Computed values

Within LAK on r2SCAN geometries, a Zn atom (bonded to 4 O; 2.77 Å from the defect) at an O vacancy holding two H (charge +2; as one H on metal and a hydroxyl; the missing O was bonded to 3 In; nearest metals In at 2.1 Å, In at 2.5 Å, Zn at 2.8 Å, In at 2.9 Å and Zn at 3.4 Å) in a-InGaZnO (In:Ga:Zn = 4:2:3) (remark: such values missed their lab check; a learned potential made the glass) is found to have a quadrupole coupling C_Q of ⁶⁷Zn of 30.2 MHz. A Zn atom (bonded to 5 O at 1.94 to 2.18 Å) in a-InGaZnO4 (low density, 4.75 g/cc) (defect-free, quenched sample 3) was studied in r2SCAN with semicore states (remark: such values missed their lab check; a learned potential made the glass; the sign means little, as η is near 1), where its quadrupole coupling C_Q of ⁶⁷Zn equals 8.8 MHz. A Zn atom (bonded to 5 O at 1.90 to 2.36 Å) in amorphous In-Ga-Zn oxide (In:Ga:Zn = 1:1:4) (defect-free, quenched sample 2) was studied in LAK on r2SCAN geometries (remark: such values missed their lab check; a learned potential made the glass), where its quadrupole coupling C_Q of ⁶⁷Zn equals -27.7 MHz. Within HSE06 on r2SCAN geometries, a Zn atom (bonded to 4 O; 3.75 Å from the defect) at an O vacancy holding one H (charge +1; as H on metal; the missing O was bonded to 1 In, 1 Ga and 2 Zn; nearest metals Zn at 1.9 Å, In at 2.0 Å, Ga at 2.9 Å, Zn at 3.5 Å and Zn at 3.6 Å) in a-InGaZnO (In:Ga:Zn = 5:1:6) (remark: such values missed their lab check; a learned potential made the glass; includes a lasting rearrangement of the glass) is found to have a quadrupole coupling C_Q of ⁶⁷Zn of 18.8 MHz. A Zn atom (bonded to 4 O; 3.46 Å from the defect) (the lower in coupling of 2 such) at an O vacancy holding one H (charge +1; as H on metal; the missing O was bonded to 2 In and 1 Zn; nearest metals Zn at 1.8 Å, In at 2.1 Å, Zn at 2.7 Å, In at 2.7 Å and Zn at 2.9 Å) in amorphous In-Zn oxide (In:Zn = 1:3) was studied in DFT (r2SCAN) (remark: such values missed their lab check; a learned potential made the glass; includes a lasting rearrangement of the glass), where its quadrupole coupling C_Q of ⁶⁷Zn equals -13.9 MHz and its field-gradient asymmetry η equals 0.25. Within r2SCAN with semicore states, a Zn atom (bonded to 5 O at 1.90 to 2.43 Å) in a-InGaZnO (In:Ga:Zn = 3:1:2) (defect-free, quenched sample 3) (remark: such values missed their lab check; a learned potential made the glass) is found to have a quadrupole coupling C_Q of ⁶⁷Zn of -17.7 MHz. Within HSE06 on r2SCAN geometries, a Zn atom (bonded to 4 O; 3.96 Å from the defect) at an O vacancy holding two H (charge +2; as one H on metal and a hydroxyl; the missing O was bonded to 3 In; nearest metals In at 2.1 Å, In at 2.2 Å, In at 2.9 Å, Zn at 3.5 Å and In at 3.6 Å) in non-crystalline In-Zn oxide of metal composition In:Zn = 1:5 (remark: such values missed their lab check; a learned potential made the glass) is found to have a quadrupole coupling C_Q of ⁶⁷Zn of -5.0 MHz. Within DFT (r2SCAN), a Zn atom (bonded to 4 O; 3.94 Å from the defect) at an O vacancy holding one H (charge +1; as H on metal; the missing O was bonded to 2 In, 1 Ga and 1 Zn; nearest metals Ga at 2.0 Å, In at 2.3 Å, In at 2.5 Å, Zn at 2.5 Å and In at 3.4 Å) in amorphous In-Ga-Zn oxide (In:Ga:Zn = 5:1:3) (remark: such values missed their lab check; a learned potential made the glass) is found to have a quadrupole coupling C_Q of ⁶⁷Zn of 23.2 MHz and a field-gradient asymmetry η of 0.70. A Zn atom (bonded to 5 O; to 4 O without the defect; 2.46 Å from the defect) at interstitial H (charge -1; as a hydroxyl; nearest metals Zn at 2.5 Å, Ga at 2.5 Å, In at 2.6 Å, Zn at 2.6 Å and Zn at 2.9 Å) in a-InGaZnO (In:Ga:Zn = 1:3:6) was studied in DFT (r2SCAN) (remark: such values missed their lab check; a learned potential made the glass; metals trap two of the electrons, and in HSE06 such forms are almost never as stable as charge +1; includes a lasting rearrangement of the glass), where its quadrupole coupling C_Q of ⁶⁷Zn equals -8.1 MHz and its field-gradient asymmetry η equals 0.82. A Zn atom (neighbours O at 1.91, 1.92 and 2.00 Å; H at 1.69 Å; nearest metal In at 3.02 Å; 1.69 Å from the defect) at an O vacancy holding two H (charge 0; as two H on metals; the missing O was bonded to 3 In and 1 Zn; nearest metals In at 2.1 Å, Zn at 2.3 Å, In at 2.5 Å, In at 2.6 Å and Zn at 3.4 Å) in amorphous In-Ga-Zn oxide (In:Ga:Zn = 1:1:2) was studied in LAK on r2SCAN geometries (remark: such values missed their lab check; a learned potential made the glass; includes a lasting rearrangement of the glass), where its quadrupole coupling C_Q of ⁶⁷Zn equals 34.0 MHz and its field-gradient asymmetry η equals 0.65.